First-principles data

## sphalerite-type cadmium selenide(110) surface, thickness t = 17.2 Å
PBE0@PBE results
electron affinity: 4.10 eV
experiment: CdSe (P63mc): electron affinity 4.95 eV (approximate value)

## CaCrO4 (I41/amd), (110) surface, 10.4 Å film
PBE results
remark: doubtful
electron affinity: 5.31 eV